Computed values

Crystal, Space group, Case, Method, Remark, Result
CdSe, "F-43m, cubic", "shear displacement of 1/6[11-2] across the (111) slip plane, cut through the narrowly spaced double layer, i.e. the glide set", LDA on r2SCAN geometries, not checked against measurements, "unstable stacking fault energy γ_usf with relaxation only normal to the slip plane 669 mJ/m²; γ-surface energy at the full slip vector, atoms relaxed only perpendicular to the slip plane 9.9 mJ/m²"
SiC, "F-43m, cubic", "shear displacement of 1/2[1-10] across the (111) slip plane, on the shuffle plane, hole density nh = 10×10²⁰ /cm³ (free carriers)", r²SCAN, not checked against measurements, "unstable stacking fault energy γ_usf with relaxation only normal to the slip plane 4064 mJ/m²; fractional slip displacement at the energy maximum, relaxed only along the plane normal 0.5; ideal shear strength (atoms relaxed only normal to the slip plane) 43.35 GPa"
GaN, F-43m, "slip by 1/2[110] on (001), between atomic planes 1.12 Å apart", PBEsol on r2SCAN geometries, not checked against measurements, unstable stacking fault energy γ_usf with relaxation only normal to the slip plane 4657 mJ/m²
TiGe2, "Fddd, orthorhombic", "shear displacement of 1/2[1-10] across the (001) slip plane, 2.19 Å gap between the atomic planes sheared past each other, unit cell with b < a < c", RPBE on r2SCAN geometries, not checked against measurements, unstable stacking fault energy γ_usf with in-plane relaxation also allowed 973 mJ/m²
InP, "F-43m, cubic", "shear displacement of 1/2[1-10] across the (111) slip plane, cut between bilayers, i.e. shuffle set", LDA on r2SCAN geometries, not checked against measurements, unstable stacking fault energy γ_usf with in-plane relaxation also allowed 822 mJ/m²
CdTe, "F-43m, cubic", "shear displacement of 1/2[1-10] across the (111) slip plane, cut through the narrowly spaced double layer, i.e. the glide set", LDA on r2SCAN geometries, not checked against measurements, unstable stacking fault energy γ_usf with in-plane relaxation also allowed 600 mJ/m²
GaP, F-43m, "slip by 1/2[1-10] on (111), in the shuffle set, under 3% compressive strain along the plane's normal, counting the work against that constant stress", HSE06 on r2SCAN geometries, not checked against measurements, unstable stacking fault energy γ_usf with in-plane relaxation also allowed 1423 mJ/m²
ZnS, "F-43m, cubic", "shear displacement of 1/6[11-2] across the (111) slip plane, glide set, free-electron concentration of 2×10²⁰ cm⁻³", PBEsol on r2SCAN geometries, not checked against measurements, "unstable stacking fault energy γ_usf with relaxation only normal to the slip plane 803 mJ/m²; γ-surface energy at the full slip vector, atoms relaxed only perpendicular to the slip plane 14.6 mJ/m²"
Ru, "P63/mmc, hexagonal", "shear displacement of 1/3[-12-10] across the (10-10) slip plane, biaxially compressed by 2% in the plane", PBEsol on r2SCAN geometries, not checked against measurements, unstable stacking fault energy γ_usf with relaxation only normal to the slip plane 1095 mJ/m²
V, "Im-3m, cubic", shear displacement of 1/2[11-1] across the (112) slip plane, PBEsol on r2SCAN geometries, not checked against measurements, unstable stacking fault energy γ_usf with relaxation only normal to the slip plane 856 mJ/m²
ZnSe, F-43m, "slip by 1/6[11-2] on (111), in the glide set, beside an intrinsic fault, as in twinning", LDA on r2SCAN geometries, not checked against measurements, "unstable stacking fault energy γ_usf relative to the perfect crystal, relaxed only along the fault normal 832 mJ/m²; GSFE at full slip relative to the perfect crystal, out-of-plane relaxation only 21.5 mJ/m²"
NiSi, "Pnma, orthorhombic", "shear displacement by [010] across the (101) plane, 1.36 Å gap between the atomic planes sheared past each other, unit cell with b < a < c", RPBE on r2SCAN geometries, not checked against measurements, unstable stacking fault energy γ_usf with in-plane relaxation also allowed 1212 mJ/m²